First-principles data

Crystal	Case	Theory	Remark	Onset of the O K-edge absorption (where the cross-section reaches 0.25 Mb) [eV]	Centroid of the O K-edge absorption (over 528 to 548 eV) [eV]	Peak energy of the O K-edge absorption (1st of 3 peaks) [eV]	Peak energy of the O K-edge absorption (2nd of 3 peaks) [eV]	Peak energy of the O K-edge absorption (3rd of 3 peaks) [eV]
a-InGaZnO₄ model prepared by cooling at 270 K/ps	O atom (neighbours Zn at 1.94 Å (which has 4 O), Ga at 1.95 Å (5 O), In at 2.15 Å (6 O), In at 2.24 Å (6 O)), no defects, quench #3, broadening = 1 eV, energy calibrated to expt. ZnO peak	LAK with a full core hole on r2SCAN geometries	such values missed their lab check; a learned potential made the glass	532.09	538.44	534.9	536.4	539.7
amorphous In-Ga oxide (In:Ga = 2:1)	O atom (neighbours Ga at 1.85 Å (which has 5 O), Ga at 2.05 Å (5 O), In at 2.18 Å (6 O), In at 2.29 Å (7 O)), defect-free, quenched sample 4, 1 eV broadening, energy scale calibrated to ZnO's measured peak	r2SCAN with half a core hole	such values missed their lab check; a learned potential made the glass	532.10	538.85	533.6	538.5	540.1